First-principles data

When Ag5PS4I2 (space group Amm2) is calculated with PBEsol, the longest distance from I to its first shell of neighbours is 3.153 Å. When SbI$_3$Cl$_8$ (space group P$\bar{1}$) (uniaxial strain ∥ [100]: +0.5%) is calculated with PBE+D3(BJ), the longest distance from I to its first shell of neighbours is 2.918 Å.